DFT results

crystal; space group; case; functional; remark; highest optical phonon frequency at Γ [cm^-1]
TiS₂; -; ultrathin sheet, at the lattice parameters of SnS₂; PBEsol; without LO-TO splitting; 307
TaNbC2; Pmm2; on the lattice of TaNbN2; PET-OMat-S (machine-learned potential); without LO-TO splitting; 575
Zn2STe; P3m1; -; PBEsol; without LO-TO splitting; 299
GaInSSe; P-6m2; -; LDA; without LO-TO splitting; 325
antiperovskite PbCa₃O; -; -; PET-OMAD-S (machine-learned potential); without LO-TO splitting; 280
InGa2Al2P5; R3m; -; PET-MAD-S 1.6 (machine-learned potential); without LO-TO splitting; 470
MgNaBO₃; C2/c; -; PBEsol; without LO-TO splitting; 1247
SnZrCa₂O₆; P4/mmm; -; PBE; without LO-TO splitting; 779
ZnHgH3F; Amm2; -; PBE+D3(BJ); without LO-TO splitting; 1872
PdPt; P4/mmm; on the lattice of PdNi; PBEsol; without LO-TO splitting; 313
aktashite (Hg₃Cu₆As₄S₁₂); -; uniaxially strained by +3% along [0001], zero transverse strain; MACE-MPA-0+D3(BJ) (machine-learned potential); without LO-TO splitting; 349
Ga2PAs; R3m; on the lattice of In2PAs; PBE; without LO-TO splitting; 254
Sc₂YN₃; Immm; pressure: 2 GPa; r2SCAN; without LO-TO splitting; 563
Co₂Zr; Fd-3m; -; EAM (force field); without LO-TO splitting; 378
1T-HfSe₂; P-3m1; -; LDA; without LO-TO splitting; 219
AlSc₂N₃; Immm; -; PBE; without LO-TO splitting; 611